| compound | space group | case | theory | result |
|---|---|---|---|---|
| orthorhombic ordered Ga0.75Al0.25Sb | #25 | - | GGA-PBEsol | maximum first-shell bond length around antimony 2.668 Å |
| trigonal ordered In0.5Al0.5N | #156 | ε_biax = +1% in the (0001) plane, all other strains zero | revPBE | ΔE vs. the undeformed cell 2.621 meV/atom; average in-plane stress (tensile positive) 2.989 GPa |
| HfTiO4 | P21/c | +2.25% shear strain between [001] and [010] | GGA-PBE | mean distance to the closest neighbouring atom 1.986 Å; shortest Ti–X distance (X in the first shell) 1.947 Å; maximum first-shell bond length around titanium 2.059 Å |
| trigonal ordered Mg0.5Zn0.5O | #156 | pressure: 4 GPa | r²SCAN | average volume per atom 11.5 Å3/atom |